Relaxed structures from a DFT study of Si on Y's site next to a vacancy of O in Y2O3 (Ia-3)

They can include metastable forms, forms that only their symmetry keeps from distorting, and reference structures, such as a clean host or a free molecule. Many lattices were held, and may come from another functional. Learned potentials proposed many of the starting structures, and made any amorphous part.

A supercell with the defect (47 O, 1 Si and 31 Y atoms, charge +1), relaxed in r2SCAN:
79
Lattice="0 10.6089 0 0 0 -10.6089 -10.6089 0 0" pbc="T T T"
Y -7.881 3.062 -10.571
Y -0.06 10.486 -10.607
O -6.837 1.395 -9.586
O -3.805 3.924 -9.559
O -1.527 9.233 -9.554
O -9.107 6.663 -9.537
O -6.348 9.128 -9.296
O -1.042 1.478 -9.229
O -9.546 3.792 -9.247
O -4.25 6.803 -9.231
O -3.957 1.029 -9.134
O -6.679 4.267 -9.118
O -1.368 6.347 -9.126
O -9.243 9.58 -9.09
Y -5.29 2.649 -8.283
Y -10.604 7.955 -8.281
Y -7.619 0.001 -7.967
Y -2.981 5.306 -7.952
Y -2.315 0.005 -7.936
Y -8.298 5.326 -7.931
Y -10.606 2.65 -7.61
Y -5.304 7.958 -7.633
O -9.227 1.029 -6.822
O -1.37 4.263 -6.783
O -6.688 6.37 -6.767
O -3.945 9.564 -6.794
O -6.338 1.484 -6.654
O -4.253 3.804 -6.684
O -1.025 9.133 -6.669
O -9.542 6.852 -6.631
O -9.107 3.953 -6.363
O -6.82 9.226 -6.368
O -1.501 1.368 -6.326
O -3.811 6.681 -6.349
Y -10.59 0.075 -5.26
Y -8.011 2.319 -5.311
Y -2.665 2.993 -5.297
Y -5.302 5.286 -5.31
Y -0.002 5.328 -5.288
Y -7.909 7.645 -5.257
Y -2.623 8.296 -5.304
Y -5.319 10.568 -5.316
O -3.881 1.366 -4.253
O -1.485 6.699 -4.252
O -9.77 1.758 -4.164
O -6.806 3.88 -4.239
O -1.102 3.863 -3.915
O -6.337 6.763 -3.932
O -4.24 9.107 -3.928
O -3.965 4.233 -3.795
O -9.218 6.416 -3.781
O -8.745 9.508 -3.818
O -1.326 9.576 -3.799
O -6.854 0.855 -3.704
Y -5.327 2.646 -2.978
Y -10.591 7.986 -2.91
Y -7.617 5.292 -2.653
Y -2.334 5.318 -2.656
Si -7.945 10.578 -2.698
Y -2.994 10.606 -2.66
Y -0.036 2.658 -2.421
Y -5.321 7.947 -2.342
O -6.86 9.637 -1.738
O -1.317 1.038 -1.501
O -9.214 4.136 -1.505
O -3.956 6.373 -1.502
O -4.242 1.499 -1.388
O -6.322 3.838 -1.362
O -1.089 6.756 -1.393
O -1.498 3.922 -1.058
O -6.812 6.702 -1.06
O -9.792 8.856 -1.118
O -3.878 9.245 -1.057
Y -5.325 0.041 -0.018
Y -2.63 2.314 -0.001
Y -5.284 5.332 0.001
Y -0.01 5.291 -0.01
Y -2.663 7.613 -0.01
Y -8.02 8.281 -0.009

A supercell with the defect (47 O, 1 Si and 31 Y atoms, charge +1), relaxed in HSE06:
79
Lattice="0 10.6089 0 0 0 -10.6089 -10.6089 0 0" pbc="T T T"
Y -7.872 3.073 -10.564
Y -0.067 10.474 -10.607
O -6.834 1.399 -9.582
O -3.806 3.925 -9.557
O -1.528 9.233 -9.553
O -9.109 6.663 -9.534
O -6.351 9.135 -9.294
O -1.043 1.476 -9.231
O -9.543 3.794 -9.245
O -4.248 6.801 -9.231
O -3.955 1.034 -9.137
O -6.678 4.267 -9.12
O -1.369 6.349 -9.127
O -9.244 9.579 -9.092
Y -5.288 2.65 -8.283
Y -10.604 7.956 -8.282
Y -7.619 0.001 -7.966
Y -2.983 5.307 -7.952
Y -2.312 0.006 -7.937
Y -8.3 5.327 -7.931
Y -10.605 2.652 -7.61
Y -5.302 7.958 -7.631
O -9.229 1.031 -6.821
O -1.37 4.263 -6.78
O -6.686 6.369 -6.763
O -3.943 9.563 -6.793
O -6.342 1.481 -6.656
O -4.25 3.806 -6.683
O -1.029 9.138 -6.67
O -9.54 6.851 -6.634
O -9.108 3.954 -6.367
O -3.813 6.681 -6.352
O -6.815 9.223 -6.37
O -1.504 1.372 -6.331
Y -10.6 0.088 -5.26
Y -8.017 2.318 -5.311
Y -2.664 2.999 -5.297
Y -5.299 5.285 -5.309
Y -0.001 5.331 -5.289
Y -7.902 7.637 -5.26
Y -2.622 8.298 -5.303
Y -5.319 10.567 -5.318
O -3.886 1.368 -4.251
O -1.479 6.702 -4.252
O -9.783 1.771 -4.175
O -6.801 3.875 -4.236
O -1.103 3.874 -3.914
O -6.338 6.757 -3.931
O -4.239 9.107 -3.929
O -3.962 4.233 -3.796
O -9.215 6.416 -3.784
O -8.752 9.508 -3.818
O -1.328 9.573 -3.8
O -6.857 0.847 -3.708
Y -5.324 2.649 -2.979
Y -10.591 7.985 -2.908
Y -7.613 5.291 -2.652
Y -2.328 5.321 -2.655
Si -7.945 10.569 -2.703
Y -3 10.605 -2.66
Y -0.039 2.665 -2.424
Y -5.32 7.945 -2.342
O -6.864 9.623 -1.746
O -1.317 1.042 -1.501
O -9.212 4.132 -1.5
O -3.951 6.374 -1.499
O -4.241 1.497 -1.387
O -6.323 3.844 -1.362
O -1.09 6.751 -1.392
O -1.494 3.923 -1.059
O -6.808 6.701 -1.059
O -9.8 8.845 -1.111
O -3.884 9.244 -1.059
Y -5.322 0.044 -0.012
Y -2.627 2.313 -0.002
Y -5.28 5.334 0
Y -0.01 5.291 -0.007
Y -2.663 7.609 -0.01
Y -8.025 8.281 -0.009

A supercell with the defect (47 O, 1 Si and 31 Y atoms, charge +1), relaxed in PBEsol:
79
Lattice="0 10.6089 0 0 0 -10.6089 -10.6089 0 0" pbc="T T T"
Y -7.875 3.078 -10.558
Y -0.07 10.477 -10.601
O -6.827 1.402 -9.582
O -3.814 3.923 -9.556
O -9.118 6.668 -9.534
O -1.523 9.23 -9.549
O -6.352 9.137 -9.294
O -1.049 1.474 -9.224
O -9.544 3.807 -9.238
O -4.249 6.797 -9.23
O -3.955 1.033 -9.139
O -6.681 4.27 -9.12
O -1.373 6.35 -9.13
O -9.244 9.577 -9.094
Y -5.29 2.649 -8.288
Y -10.607 7.954 -8.284
Y -7.615 0.002 -7.967
Y -2.99 5.306 -7.952
Y -2.31 0.006 -7.933
Y -8.308 5.328 -7.929
Y -10.607 2.652 -7.605
Y -5.304 7.959 -7.627
O -9.227 1.033 -6.816
O -1.376 4.262 -6.775
O -6.691 6.372 -6.762
O -3.942 9.562 -6.789
O -6.343 1.479 -6.659
O -4.253 3.81 -6.684
O -1.033 9.141 -6.672
O -9.544 6.842 -6.636
O -9.117 3.95 -6.363
O -3.821 6.683 -6.352
O -6.809 9.223 -6.374
O -1.495 1.373 -6.326
Y -10.595 0.082 -5.261
Y -8.014 2.316 -5.31
Y -2.667 3.001 -5.298
Y -5.303 5.287 -5.309
Y -0.004 5.33 -5.288
Y -7.907 7.636 -5.263
Y -2.624 8.301 -5.303
Y -5.318 10.569 -5.319
O -3.884 1.369 -4.251
O -9.764 1.751 -4.152
O -6.799 3.879 -4.235
O -1.48 6.7 -4.248
O -1.105 3.866 -3.913
O -6.342 6.758 -3.93
O -4.237 9.112 -3.928
O -3.962 4.233 -3.8
O -9.217 6.416 -3.789
O -8.759 9.49 -3.839
O -1.33 9.572 -3.806
O -6.848 0.857 -3.718
Y -5.323 2.649 -2.981
Y -10.59 7.986 -2.917
Y -7.614 5.291 -2.652
Y -2.328 5.321 -2.655
Si -7.955 10.569 -2.706
Y -3.001 10.606 -2.661
Y -0.042 2.666 -2.416
Y -5.319 7.946 -2.34
O -6.855 9.622 -1.733
O -1.318 1.044 -1.495
O -9.214 4.132 -1.495
O -3.951 6.376 -1.495
O -4.237 1.494 -1.388
O -6.326 3.844 -1.362
O -1.089 6.758 -1.391
O -1.495 3.926 -1.06
O -6.805 6.701 -1.061
O -9.786 8.867 -1.127
O -3.881 9.244 -1.06
Y -5.322 0.042 -0.015
Y -2.63 2.31 -0.001
Y -5.283 5.334 -0.001
Y -0.013 5.293 -0.007
Y -2.665 7.607 -0.009
Y -8.023 8.285 -0.009

A supercell with the defect (47 O, 1 Si and 31 Y atoms, charge +1), relaxed in RPBE:
79
Lattice="0 10.6089 0 0 0 -10.6089 -10.6089 0 0" pbc="T T T"
Y -7.888 3.051 -10.575
O -6.854 1.382 -9.6
O -3.803 3.926 -9.564
O -1.526 9.243 -9.566
O -9.103 6.66 -9.543
O -9.553 3.78 -9.251
O -6.339 9.119 -9.296
O -1.036 1.489 -9.231
O -4.255 6.808 -9.234
O -3.961 1.024 -9.126
O -6.685 4.263 -9.117
O -1.367 6.343 -9.119
O -9.241 9.586 -9.084
Y -5.292 2.648 -8.284
Y -10.604 7.956 -8.284
Y -7.617 -0.001 -7.966
Y -2.983 5.305 -7.953
Y -2.312 0.006 -7.936
Y -8.299 5.325 -7.933
Y -10.605 2.649 -7.608
Y -5.304 7.958 -7.632
O -9.228 1.023 -6.827
O -1.369 4.267 -6.788
O -6.688 6.367 -6.775
O -3.948 9.572 -6.798
O -6.334 1.491 -6.652
O -4.26 3.796 -6.683
O -1.022 9.126 -6.668
O -9.549 6.862 -6.627
O -9.102 3.956 -6.358
O -6.827 9.229 -6.362
O -1.503 1.363 -6.317
O -3.807 6.679 -6.346
Y -10.581 0.066 -5.258
Y -8.007 2.32 -5.31
Y -2.665 2.991 -5.297
Y -5.303 5.288 -5.309
Y -0.003 5.33 -5.287
Y -7.914 7.65 -5.255
Y -2.624 8.295 -5.304
Y -5.321 10.568 -5.311
O -3.872 1.363 -4.257
O -1.491 6.695 -4.255
O -9.758 1.746 -4.153
O -6.811 3.888 -4.244
O -1.096 3.852 -3.915
O -6.337 6.774 -3.934
O -4.245 9.1 -3.929
O -3.966 4.238 -3.789
O -9.222 6.412 -3.773
O -8.757 9.507 -3.833
O -1.325 9.577 -3.795
O -6.852 0.876 -3.688
Y -5.327 2.645 -2.978
Y -10.59 7.99 -2.91
Y -7.62 5.291 -2.653
Y -2.332 5.317 -2.655
Si -7.976 10.597 -2.68
Y -2.991 10.605 -2.66
Y -0.029 2.649 -2.418
Y -5.325 7.951 -2.339
O -6.863 9.646 -1.721
O -1.308 1.033 -1.508
O -9.215 4.129 -1.512
O -3.958 6.37 -1.509
O -4.241 1.505 -1.385
O -6.322 3.825 -1.359
O -1.083 6.765 -1.389
O -1.503 3.925 -1.052
O -6.819 6.696 -1.055
O -9.781 8.872 -1.127
O -3.87 9.246 -1.054
Y -5.325 0.039 -0.019
Y -2.629 2.314 -0.001
Y -5.286 5.329 -0.001
Y -0.011 5.288 -0.009
Y -2.663 7.616 -0.011
Y -8.016 8.283 -0.008
Y -0.045 10.497 -0.001
